amorphous SiO2 with 4.1 OH/nm², band of the Si-O stretch of OH bonded to Si (mixed with the motion of the slab's own bonds; the lower in wavenumber of 2 such; 4 modes per cell) at the reacting site before the step O-H* + Si(nPr)(OMe)3 → O-Si(OMe)3* + C3H8, 1.5 nm² surface cell by GGA-PBEsol (remark: one small patch, and a learned potential made the glass) → mean length of the bonds involved in the stretch 1.632 Å